VCr₃O₆ in R32, #155 by r²SCAN+U+rVV10 → largest atomic moment 2.40 μB, magnetisation 0.00 T, lead of parallel spins over the best other order -38 meV per magnetic atom
PdFeP in Pnma, #62 by DFT-r2SCAN → largest atomic moment 1.52 μB, magnetisation 0.00 T, size of the spin polarisation at Fermi level 0.00 %, lead of parallel spins over the best other order -19 meV per magnetic atom
ScMn₃O₆ in P1, #1 by DFT-r2SCAN → largest atomic moment 3.89 μB, magnetisation 0.22 T, lead of parallel spins over the best other order -63 meV per magnetic atom
Pt₄VTa in Pmmm, #47 by DFT-r2SCAN → largest atomic moment 1.28 μB, magnetisation 0.00 T, size of the spin polarisation at Fermi level 0.00 %, lead of parallel spins over the best other order -80 meV per magnetic atom
V₃TiO in P4mm, #99 by DFT-r2SCAN → largest atomic moment 1.07 μB, magnetisation 0.00 T, size of the spin polarisation at Fermi level 0.00 %
MnNaTe₂ in Pc, #7 by DFT-r2SCAN → largest atomic moment 4.22 μB, magnetisation 0.00 T, size of the spin polarisation at Fermi level 0.00 %, lead of parallel spins over the best other order -9 meV per magnetic atom
VF₃ (vanadium trifluoride) in Cmcm, #63 by DFT-r2SCAN (remark: the magnetic order is undecided) → largest atomic moment 1.53 μB, magnetisation 0.40 T
AlNb₆As in Pm3̄, #200 by DFT-r2SCAN (remark: the magnetic order is undecided) → largest atomic moment 0.05 μB, magnetisation 0.05 T, size of the spin polarisation at Fermi level 5 %, lead of parallel spins over the best other order 0.0 meV per magnetic atom
CrLu₂SbO₇ in Imma, #74 by r²SCAN+U (remark: the magnetic order is undecided) → largest atomic moment 2.47 μB, magnetisation 0.27 T, lead of parallel spins over the best other order 0.0 meV per magnetic atom
Ta₂Ti in P3̄m1, #164 by r²SCAN+rVV10 → largest atomic moment 0.42 μB, magnetisation 0.00 T, size of the spin polarisation at Fermi level 0.00 %, lead of parallel spins over the best other order -7 meV per magnetic atom
Mn₂Li₄As₃ in Imm2, #44 by DFT-r2SCAN → largest atomic moment 4.13 μB, magnetisation 0.64 T, size of the spin polarisation at Fermi level 100 %, lead of parallel spins over the best other order 29 meV per magnetic atom
Ag₂Mg₂FeP₃O₁₂ in C2/c, #15 by r²SCAN+U → largest atomic moment 4.06 μB, magnetisation 0.00 T, lead of parallel spins over the best other order -9 meV per magnetic atom
TcBaO₃ in Pm3̄m, #221 by DFT-r2SCAN → largest atomic moment 1.50 μB, magnetisation 0.00 T, lead of parallel spins over the best other order -412.8 meV per magnetic atom
Ni5Cu2Be5Zn2 in P4mm by DFT-r2SCAN → largest atomic moment 0.10 μB, magnetisation 0.01 T, size of the spin polarisation at Fermi level 7 %
Au₂FeCoO₄ in P2/m, #10 by r²SCAN+U → largest atomic moment 3.97 μB, magnetisation 0.00 T, lead of parallel spins over the best other order -12 meV per magnetic atom
Ni2Nb3SbO12 in Cmm2 by r²SCAN+U → largest atomic moment 1.71 μB, magnetisation 0.00 T, lead of parallel spins over the best other order -4 meV per magnetic atom